DFT results

ScNiGa5 (P4/mmm) by LDA -> mean atomic volume 15.2 Å3/atom
CaAsN (P2_1/m, no. 11) by rev-vdW-DF2 -> bulk modulus B0 62 GPa